[DD-PBE0 on HSE06 geometries] HfZrO4 [Pc], Sr on Hf's site next to Ti on Hf's site, polar orthorhombic phase, Hf and Zr in alternate (001) planes, charge -1, spin 1/2, about C1 symmetry, nucleus: Sr with 8 O at 2.33 to 3.02 Å, part of the defect, 2.33 Å from the atom with the most spin (remark: this charge is never the stable one; the isotropic part lacks core polarization): strontium-87 Fermi-contact hyperfine coupling = -18.9 MHz, ⁸⁷Sr anisotropic hyperfine coupling b (A∥ = a + 2b) = -6.74 MHz